First-principles data

Mg3Sn5O8 (space group Pm), neutral Sn vacancy (site 3 of 5), 32-atom cell; rVV10; calculated widest band gap in the vicinity of the Fermi level 0.637 eV; calculated ε(lowest unoccupied) − ε(highest occupied) 0.000 eV